Computed values

Compound	Space group	System	Functional	Result
Ba2PtGe3	P6/mmm	(30-31) surface	r2SCAN	work function 2.94 eV
SrCdClF3	P4/nmm	-	r2SCAN+rVV10	formation energy -3.08 eV/atom